SCAN predicts that Al2ZnPtSr (I4mm) has a density of states N(E) averaged over approximately E_F ± 0.2 eV of 0.504 states/eV per atom.
PBEsol gives ordered Ba0.5Ca0.5MgIn (P-3m1) a density of states N(E) averaged over approximately E_F ± 0.2 eV of 0.617 states/eV per atom, an arithmetic mean of the Voigt and Reuss shear moduli of 22.31 GPa, a Hill-averaged Young's modulus of 54.32 GPa, an elastic modulus C11 of 78.01 GPa, an elastic modulus C12 of 20.70 GPa and an elastic modulus C13 of 13.69 GPa.
r²SCAN gives Pt3Si2 (P-3m1) a density of states N(E) averaged over approximately E_F ± 0.2 eV of 0.348 states/eV per atom, an unscreened plasma energy averaged over polarisation directions of 7.343 eV, an intraband plasma energy for polarisation parallel to the basal plane of 7.810 eV, a ħω_p,c of 6.305 eV, a directionally averaged resistivity–mean free path product of 9.032 10⁻¹⁶ Ω m² and an in-plane ρ_0 × λ (⊥ c) of 8.046 10⁻¹⁶ Ω m².
vdW-DF gives BiIrTi6 (Pm-3) (+1.5% biaxial (001) strain at constant perpendicular cell length) a density of states N(E) averaged over approximately E_F ± 0.2 eV of 1.171 states/eV per atom.
BEEF-vdW gives Ti2Cd (I4/mmm) a density of states N(E) averaged over approximately E_F ± 0.2 eV of 0.673 states/eV per atom and an average v_F of 2.652 10⁵ m/s.
r²SCAN predicts that SnIn5 (Cmmm) (remark: doubtful) has a density of states N(E) averaged over approximately E_F ± 0.2 eV of 0.411 states/eV per atom.
HSE06+D3(BJ) gives 3R-tantalum(IV) sulfide (-1% biaxial strain parallel to (0001)) a density of states N(E) averaged over approximately E_F ± 0.2 eV of 0.573 states/eV per atom, an average v_F of 3.556 10⁵ m/s, an energy relative to the unstrained structure of 3.536 meV atom⁻¹ and a direction-averaged in-plane stress σ_ip (positive for tension) of -3.163 GPa.
HSE06 predicts that ordered Ga0.25Al0.75 (C2/m) has a density of states N(E) averaged over approximately E_F ± 0.2 eV of 0.319 states/eV per atom and an average v_F of 14.13 10⁵ m/s.